{"formula": "copper ditelluride (CuTe2)", "sg": "Imm2, No. 44", "xc": "DFT (PBEsol)", "ΔEf [eV per atom]": 0.12}
{"formula": "RbTeO3", "sg": "Cc, No. 9", "xc": "r2SCAN meta-GGA", "ΔEf [eV per atom]": -1.38}